r²SCAN+rVV10 run on Pb₃SSeSnTe₂ (space group Pm, No. 6), Pm-type order, 40% pairs of dissimilar atoms (remark: doubtful: it includes the strain energy of another functional's geometry) finished: formation energy = -0.52 eV per atom
OFR2 run on MnFe2Ni (space group P4/mmm), +1.6% biaxial strain in the (001) plane, other dimensions held (remark: doubtful) finished: magnetic moment = 0.79 μB per atom